At the RPBE level, W_6 on TiN(111) with the next N plane completely substituted by O (lowest form found, unreacted with the surface) (remark: the same calculation in r2SCAN+rVV10 missed its lab check; an idealized termination) shows a binding energy per atom relative to isolated adatoms (positive = bound) of 1.32 eV, a binding energy of one atom to the rest of the adsorbed cluster, relative to an isolated adatom (positive if bound) of 1.56 eV, a formation energy per atom relative to the bulk metal of 2.80 eV and a binding energy per atom relative to free atoms (positive = bound) of 4.85 eV.
At the r2SCAN+rVV10 level, a 2-atom Ta cluster on Si(111), with one CH3 on each top Si atom (lowest form found, unreacted with the surface) (remark: this method missed its lab check; may include a change of the surface itself; rests on an intact structure that is metastable against reacting with the surface; a lower structure may have been missed) shows a binding energy per atom relative to isolated adatoms (positive = bound) of 2.22 eV and a binding energy of one atom to the rest of the adsorbed cluster, relative to an isolated adatom (positive if bound) of 4.44 eV.
According to rev-vdW-DF2, Ni_4 on the (101) surface of α-cristobalite SiO2 bearing 4.9 F atoms per nm² (lowest form found, unreacted with the surface) (remark: the same calculation in r2SCAN+rVV10 missed its lab check; an atom lies within the surface; includes the cost of raising sunken adatoms to the surface) has a binding energy per atom relative to isolated adatoms (positive = bound) of 1.35 eV.